Computed values

compound	space group	case	functional	remark	energy relative to the Cm order with 71% unlike pairs [meV/atom]
CuGaSe₃Zn	Cc, monoclinic	-	BEEF-vdW	doubtful: it includes the strain energy of another functional's geometry	-1.377
AgCdInSe₃	Cc, monoclinic	-	TM	doubtful: it includes the strain energy of another functional's geometry	-0.583
AgCdGaTe3	Cm	Cm order with 57% unlike pairs	PBEsol0	doubtful: it includes the strain energy of another functional's geometry	3.102
BeCuGaSe3	Cm	Cm order with 57% unlike pairs	HSE06	-	36.45
InAlBSb3	Cm	Cm order with 57% unlike pairs	PET-OMat-S (machine-learned potential)	-	7.082
AgAlMgSe₃	Cm, monoclinic	Cm order with 57% unlike pairs	r2SCAN	-	67.13
AgHgInTe₃	Cm, monoclinic	Cm order with 57% unlike pairs	B1WC	doubtful: it includes the strain energy of another functional's geometry	8.612